With PBE+D3(BJ), we obtain for trigonal ordered GeS1.5Se0.5 [P3m1, no. 156] an enthalpy of formation of -0.31 eV/atom.